1. Ta₄VFe (space group No. 12): r2SCAN (remark: doubtful) calculated density 14.36 g/cm3, average nearest-neighbor distance ⟨d_NN⟩ 2.689 Å, cell parameter a 10.17 Å, unit-cell edge length b 3.165 Å, c 6.297 Å, lattice angle β of the conventional cell 108.5 degrees
2. MoRuCo₄ (space group No. 216): PBEsol (remark: doubtful) calculated density 10.34 g/cm3, average nearest-neighbor distance ⟨d_NN⟩ 2.438 Å
3. CoRu₃Cu₄ (space group No. 99): r2SCAN calculated density 10.43 g/cm3, average nearest-neighbor distance ⟨d_NN⟩ 2.502 Å, cell parameter a 3.728 Å, c 7.060 Å, mean Ru-site bond distance (CN = 12) 2.597 Å
4. Cs₂PdF₆ (space group No. 225): PBEsol calculated density 4.520 g/cm3, average nearest-neighbor distance ⟨d_NN⟩ 2.200 Å, cell parameter a 8.940 Å, mean Pd-site bond distance (CN = 6) 1.921 Å; vs measured: a = 9 Å (cubic, X-ray powder diffraction)
5. Hf₅Co₄Ge (space group No. 123): PBEsol calculated density 12.74 g/cm3, average nearest-neighbor distance ⟨d_NN⟩ 2.699 Å, cell parameter a 3.072 Å, c 16.59 Å, mean Co-site bond distance (CN = 8) 2.689 Å
6. La₄Rh₄InPb (space group No. 12): r2SCAN calculated density 9.003 g/cm3, average nearest-neighbor distance ⟨d_NN⟩ 2.798 Å, cell parameter a 9.588 Å, unit-cell edge length b 6.067 Å, c 8.177 Å, lattice angle β of the conventional cell 90.64 degrees
7. MoSn2S3Se3 (space group R3): r2SCAN+rVV10 calculated density 5.182 g/cm3, average nearest-neighbor distance ⟨d_NN⟩ 2.507 Å, cell parameter a 6.530 Å, c 17.35 Å, mean Mo-site bond distance (CN = 6) 2.487 Å
8. C₁₄F₈S₂ (space group No. 14): HSE06+D3 calculated density 1.981 g/cm3, average nearest-neighbor distance ⟨d_NN⟩ 1.379 Å, cell parameter a 12.35 Å, unit-cell edge length b 6.373 Å, c 8.293 Å, lattice angle β of the conventional cell 99.29 degrees
9. Nb₂TiGeC₄ (space group No. 156): r2SCAN calculated density 5.498 g/cm3, average nearest-neighbor distance ⟨d_NN⟩ 2.042 Å, cell parameter a 3.386 Å, c 10.78 Å, mean Ge-site bond distance (CN = 4) 2.029 Å
10. In₄AsSb₃ (space group No. 38): r2SCAN calculated density 5.560 g/cm3, average nearest-neighbor distance ⟨d_NN⟩ 2.749 Å
11. La3ScPt4 (space group P4/mmm): PBEsol calculated density 11.85 g/cm3, average nearest-neighbor distance ⟨d_NN⟩ 3.006 Å, cell parameter a 3.486 Å, c 14.32 Å, mean La-site bond distance (CN = 14) 3.295 Å
12. ScPb₂TaO₆ (space group No. 127): HSE06 calculated density 9.146 g/cm3, average nearest-neighbor distance ⟨d_NN⟩ 2.099 Å, cell parameter a 5.698 Å, c 8.234 Å